Simulation summary

Task: estimate the DFT (r2SCAN) result for orthorhombic Pd2RhTe2 (Cmcm, No. 63) (spin-paired calculation).
Answer: B_0 125 GPa